Computed values

At the r2SCAN level, the (110) surface of Sm2Pd2In [P4/mbm] shows a surface formation energy of 1.23 J/m².
According to r²SCAN+rVV10, the (10-14) face of Al2SeS [P3m1] (remark: perhaps lowered by a distortion) has a surface formation energy of 0.24 J/m².
According to r2SCAN, the (10-10) face of NaCaNdF6 [P3] (remark: may be polar) has a surface formation energy of 0.80 J/m².
According to r2SCAN, the (010) face of La3IrSn [Pnma] has a surface formation energy of 0.78 J/m².
At the r2SCAN level, the (110) face of Ga2Si2O7 [C2/m] shows a surface formation energy of 0.67 J/m².
At the r2SCAN level, the (010) face of BiMg2InN4 [Pmn21] shows a surface formation energy of 1.15 J/m².
At the r2SCAN level, the (310) surface of Mg2ZnS3 [Cmc21] shows a surface formation energy of 0.58 J/m².
According to r2SCAN, the (101) face of Ruddlesden-Popper Sr3Mo2O7 [I4/mmm] has a surface formation energy of 1.22 J/m².
According to r2SCAN, the (111) face of ScNi2Ge [Fm-3m] (non-spin-polarized) has a surface formation energy of 1.49 J/m².
At the r2SCAN level, the (100) face of manganese gallium nitride [Pm-3m] shows a surface formation energy of 1.15 J/m².
At the r²SCAN+rVV10 level, the (10-11) face of NiAs-type scandium monotelluride shows a surface formation energy of 0.97 J/m².
At the r2SCAN level, the (110) surface of Rb5O2F [Cmcm] shows a surface formation energy of 0.14 J/m².
At the r2SCAN level, the (100) surface of BaSrPb2O6 [Fm-3m] (remark: perhaps lowered by a distortion) shows a surface formation energy of 0.85 J/m².
According to r2SCAN, the (01-18) surface of Ir3Au2 [R-3m] has a surface formation energy of 1.60 J/m².
At the r²SCAN+rVV10 level, the (001) face of β-germanium disulfide shows a surface formation energy of 0.10 J/m².
According to r2SCAN, the (10-10) face of LaGeSbO6 [P312] (remark: may be polar) has a surface formation energy of 1.40 J/m².